{"compound": "hexagonal osmium (Os)", "space_group": "P6₃/mmc", "system": "one nitrogen atom captured by a single vacancy, vacancies in thermal equilibrium, N₂ partial pressure of 1 bar, neglecting compound formation", "method": "r2SCAN+rVV10 on rescaled r2SCAN geometries", "remark": "not checked against measurements", "base-10 logarithm of the solid solubility of nitrogen at 100 °C in atoms per matrix atom": -63.8, "base-10 logarithm of the solid solubility of nitrogen at 400 °C in atoms per matrix atom": -37.2, "base-10 logarithm of the solid solubility of nitrogen at 800 °C in atoms per matrix atom": -24.9}
{"compound": "Ag", "space_group": "Fm-3m", "system": "N trapped at a vacancy, vacancies in equilibrium, under 1 bar of N2, if no compound forms", "method": "r2SCAN", "remark": "not checked against measurements; a site further from the vacancy may bind it more", "base-10 logarithm of the solid solubility of nitrogen at 100 °C in atoms per matrix atom": -55.6, "base-10 logarithm of the solid solubility of nitrogen at 400 °C in atoms per matrix atom": -32.2, "base-10 logarithm of the solid solubility of nitrogen at 800 °C in atoms per matrix atom": -21.3}